First-principles data

In experiments on unstrained UAsTe (UGeTe type, I4/mmm), the ordered moment is 1.6 μB (for U).
Task: estimate the AM05+SOC result for UAsTe in P4/nmm, no. 129 (under biaxial strain of +4.5% in the (001) plane, other dimensions fixed).
Answer: density of states within about 0.2 eV of the Fermi level 1.971 states/eV per atom, largest spin moment on one atom 1.747 μB and largest orbital moment on one atom, in size 3.141 μB

Task: estimate the HSE06 hybrid DFT result for MgScSi6 in P4/mmm, no. 123 (using the MgScGa6 cell parameters).
Answer: density of states within about 0.2 eV of the Fermi level 0.296 states/eV per atom

Task: estimate the mBEEF result for YB6 in Pm-3m, no. 221.
Answer: density of states within about 0.2 eV of the Fermi level 0.117 states/eV per atom

Task: estimate the vdW-DF2 result for BaPtHgGa2 in I-4m2, no. 119 (remark: doubtful: it relaxed to a cell whose proportions differ from the given one's by over 8%).
Answer: density of states within about 0.2 eV of the Fermi level 0.554 states/eV per atom

Task: estimate the GGA-PBEsol result for MgPd4Ag4 in I4/mmm, no. 139.
Answer: density of states within about 0.2 eV of the Fermi level 0.351 states/eV per atom

Task: estimate the DFT-LDA result for VCuZn2 in P4/mmm, no. 123 (remark: not the ground state).
Answer: density of states within about 0.2 eV of the Fermi level 0.999 states/eV per atom, mean Fermi velocity 2.418 10⁵ m/s and largest spin moment on one atom 0.000 μB

Q: What does GGA-PBEsol give for ScP in P-6m2 (+1.5% uniaxial strain along [11-20])?
A: The density of states within about 0.2 eV of the Fermi level is 0.186 states/eV per atom, the mean Fermi velocity is 4.181 10⁵ m/s, the energy relative to the unstrained cell is 1.585 meV/atom and the uniaxial stress, positive in tension is 1.816 GPa.

Task: estimate the GGA-PBEsol result for Co4Ni3Ag in P-4m2, no. 115.
Answer: density of states within about 0.2 eV of the Fermi level 1.045 states/eV per atom, spin polarisation near the Fermi level -69.63 % and largest spin moment on one atom 1.670 μB

Q: What does rSCAN give for Al3CoNi in P3m1?
A: The density of states within about 0.2 eV of the Fermi level is 0.544 states/eV per atom.

Q: What does HSE06 hybrid DFT give for LiCu8 in I4/mmm, no. 139?
A: The density of states within about 0.2 eV of the Fermi level is 0.241 states/eV per atom.

Q: What does DFT-LDA give for V2IrRh in Cmmm, no. 65 (+5.4% [100]/[001] shear strain)?
A: The density of states within about 0.2 eV of the Fermi level is 0.758 states/eV per atom.

Q: What does AM05 give for MoAs2 in Cmc2_1, no. 36 (at 6 GPa)?
A: The density of states within about 0.2 eV of the Fermi level is 0.191 states/eV per atom.

Task: estimate the DFT-LDA result for V2MoPb in Ama2, no. 40.
Answer: density of states within about 0.2 eV of the Fermi level 0.612 states/eV per atom

Q: What does HSE12 give for Co2Pt4AuNi in P4mm?
A: The density of states within about 0.2 eV of the Fermi level is 0.301 states/eV per atom, the spin polarisation near the Fermi level is -27.57 % and the largest spin moment on one atom is 2.484 μB.

Q: What does DFT-LDA give for IrO3 in R-3c (+2% biaxial strain in the (11-20) plane, other dimensions held)?
A: The density of states within about 0.2 eV of the Fermi level is 0.529 states/eV per atom.

Q: What does GGA-PBEsol give for PdTa2Ge2 in C2/m, no. 12 (using the NiTa2Ge2 cell parameters)?
A: The density of states within about 0.2 eV of the Fermi level is 0.280 states/eV per atom.